Computed values

Crystal & Symmetry & Case & Functional & Remark & Result \\
\hline
β-UNiO$_{4}$ & - & neutral uranium monovacancy, 24-atom cell & r²SCAN+SOC & doubtful: the moment doesn't fit the electron count, so bands are partly filled on this k-mesh & net spin moment of the cell 4.512 μB; largest spin moment on one atom 1.035 μB; largest orbital moment on one atom, in size 0.082 μB \\
Ba2AuN & R-3m & Ge substituting for N, 1 in 13 & B1WC & - & net spin moment of the cell 1 μB; largest spin moment on one atom 0.233 μB \\